First-principles data

| formula | symmetry | method | B_0 [GPa] |
|---|---|---|---|
| cubic BiO₆SrTi₂ | Fm3̄m | r2SCAN | 189 |
| GaAlTiO5 | Amm2 | r2SCAN | 197 |
| monoclinic CaGeSe₂ | Pm | r2SCAN+rVV10 | 43 |
| tetragonal Ba₂O₆SbSn | P4/mmm | r2SCAN+rVV10 | 154 |